With r²SCAN, we obtain for ScAu₆Si₂ (space group P4/mmm, No. 123) a 3d orbital population per Sc atom (occupied states) of 1.8, an occupied Sc 3d band centre relative to EF of -2.29 eV, a 5d orbital population per Au atom (occupied states) of 9.7, an occupied Au 5d band centre relative to EF of -4.95 eV, a 3p orbital population per Si atom (occupied states) of 3.2 and an occupied Si 3p band centre relative to EF of -4.73 eV.